First-principles data

At the PBE+D3(BJ) level, InSb3S6 (R3m) (+4.5% shear strain between [11-20] and [1-100]) shows a mean electron effective mass of 0.24 electron masses. According to DFT-PBE, TaNbC (P3m1, #156) has a lattice constant a of 3.129 Å, a lattice constant c of 4.975 Å, a density of 11.25 g/cm³ and a mean distance to the nearest neighbour of 2.196 Å. At the DFT-PBEsol level, NaKNiF4 (I4mm, #107) (under biaxial strain of +2.4% in the (001) plane) shows a volume of 14 Å³ per atom. According to DFT-r2SCAN, CuIn (P4/mmm, #123) has a density of states within about 0.2 eV of the Fermi level of 0.325 states/eV per atom and a mean Fermi velocity of 11.52 10⁵ m/s.